Simulation summary

[GFN1-xTB (tight binding)] GaAl3PSbAs2 [Amm2], +3.6% biaxial strain in the (001) plane: volume = 23 Å³/atom
[rev-vdW-DF2] α-germanium(II) selenide, -3% uniaxial deformation along [001]: longest distance from Ge to its first shell of neighbours = 2.630 Å, mean transverse strain = 1.008 %